Computed values

1. AlN(0001) slab with three F adatoms per four first-layer Al atoms, N atom (bonded to 2 H and C, and to Al of the surface; donating 2 H bonds to F) of intact adsorbed aniline, surface coverage 1.00 nm⁻²: r²SCAN on r²SCAN+rVV10 geometries (remark: the slab has an unscreened polarization field; a bond of the surface opens) initial-state Bader charge of N (no core hole) -1.47 e, q_Bader(N) with the core hole (hole charge included) -1.40 e, adsorbate Bader electron gain in the core-hole state (overstates charge transfer) 0.18
2. HfO₂(001) (monoclinic, hydroxylated, bridging OH at 7.6 nm⁻²), N atom (in C12H29N3Ta; bonded to 2 C and Ta, and to Hf of the surface) of the adsorbed product of the step O-H* + Ta(NtBu)(NEt2)3 → O-Ta(NtBu)(NEt2)2* + HNEt2, surface coverage 0.95 nm⁻²: r²SCAN on r²SCAN+rVV10 geometries (remark: the product may have lower forms) initial-state Bader charge of N (no core hole) -1.25 e, q_Bader(N) with the core hole (hole charge included) -1.19 e, adsorbate Bader electron gain in the core-hole state (overstates charge transfer) 0.20